Calculated properties

crystal	space group	case	method	remark	result
In	Pm-3m	-	DFT-PBEsol	-	average DOS within approximately ±0.2 eV of the Fermi level 0.531 states/eV per atom; mean Fermi velocity ⟨vF⟩ 13.70 10⁵ m/s
TaNbC2	C2/m	-0.8% uniaxial strain along [001]	DFT-PBEsol	-	average DOS within approximately ±0.2 eV of the Fermi level 0.347 states/eV per atom; E(ε) − E(0) 1.187 meV/atom; longitudinal stress in uniaxial tension (+) or compression (−) -4.004 GPa
Cu₆CSe	P6̄m2	-	DFT (r2SCAN)	-	average DOS within approximately ±0.2 eV of the Fermi level 0.178 states/eV per atom
SnVS₄	Cmmm	at 3 GPa	DFT (r2SCAN)	-	average DOS within approximately ±0.2 eV of the Fermi level 0.254 states/eV per atom; spin polarisation near the Fermi level 68.15 %; largest atomic spin magnetic moment 1.286 μB
Zn2AsBr	R-3m	-	PBE+D3(BJ)	-	average DOS within approximately ±0.2 eV of the Fermi level 0.190 states/eV per atom; mean Fermi velocity ⟨vF⟩ 7.229 10⁵ m/s
NdGeSi	Imma	-	DFT (r2SCAN)	-	average DOS within approximately ±0.2 eV of the Fermi level 0.895 states/eV per atom; spin polarisation near the Fermi level 50.82 %; largest atomic spin magnetic moment 2.939 μB
ZnSc₃	Pm3̄m	-	DFT-PBEsol	-	average DOS within approximately ±0.2 eV of the Fermi level 1.371 states/eV per atom; mean Fermi velocity ⟨vF⟩ 1.809 10⁵ m/s; shear modulus (VRH average) 37.73 GPa; Hill Young's modulus EH 94.67 GPa; elastic constant C11 104.4 GPa; elastic constant C12 44.17 GPa
CaBe2Ge2-type Pt₂SrAs₂	-	+1.5% uniaxial strain along [100]	RPBE+SOC	doubtful: the k-mesh, or the interpolation on it, may be too coarse	average DOS within approximately ±0.2 eV of the Fermi level 0.565 states/eV per atom
HfWO4	P4/mmm	-	revTPSS	-	average DOS within approximately ±0.2 eV of the Fermi level 0.720 states/eV per atom
MoTaS₄	P6̄m2	-3.6% biaxial strain in the (0001) plane	PBE+D3(BJ)	-	average DOS within approximately ±0.2 eV of the Fermi level 0.386 states/eV per atom; E(ε) − E(0) 43.84 meV/atom; average of the two in-plane principal stresses (tension taken as positive) -11.15 GPa
NbTiN₂	P4/mmm	-	WC	-	average DOS within approximately ±0.2 eV of the Fermi level 0.461 states/eV per atom; mean Fermi velocity ⟨vF⟩ 7.916 10⁵ m/s
Al₂EuSi₂	P3̄m1	+1.5% uniaxial strain along [0001]	PBE+U	doubtful	average DOS within approximately ±0.2 eV of the Fermi level 0.184 states/eV per atom; spin polarisation near the Fermi level 25.75 %
Ti₂CN	P4/mmm	-	DFT-PBE	-	average DOS within approximately ±0.2 eV of the Fermi level 0.321 states/eV per atom; mean Fermi velocity ⟨vF⟩ 5.910 10⁵ m/s
TiWP₂Cl₂	P6̄m2	on the lattice of WCrP2Cl2	rev-vdW-DF2	-	average DOS within approximately ±0.2 eV of the Fermi level 0.730 states/eV per atom
Sn₄Au₂NiCo	C2/m	-3% biaxial strain in the (001) plane	SCAN	-	average DOS within approximately ±0.2 eV of the Fermi level 0.416 states/eV per atom
Ag2Sb2S3Te3	Cm	-	LAK	doubtful	average DOS within approximately ±0.2 eV of the Fermi level 0.142 states/eV per atom